First-principles data

At the r2SCAN+rVV10 level, Co-substituted m-phase HfO₂ (P21/c) with a Co cation fraction of 9.38% and a compensating O-vacancy fraction of 4.69% (fully relaxed Hf₂₉Co₃O₆₁ supercell, one special quasi-random structure) (remark: not checked against measurements) shows a bulk modulus (Voigt–Reuss–Hill average) of 203 GPa and a VRH shear modulus of 91 GPa.

According to r2SCAN, a free-standing [110] nanowire (d = 1.33 nm) of cubic Ta (Im3̄m, cubic) (36-atom repeat unit, axial transport at 300 K) (remark: not checked against measurements; magnetic here, unlike the bulk, perhaps spuriously; functionals differ widely on its moments; the k-mesh may miscount a channel) has a ballistic conductance for a Fermi level shift of -0.2 eV of 10.6 G₀, a ballistic conductance for a Fermi level shift of -0.1 eV of 9.85 G₀, a ballistic conductance for a Fermi level shift of +0.1 eV of 12.0 G₀ and a ballistic conductance for a Fermi level shift of +0.2 eV of 11.9 G₀.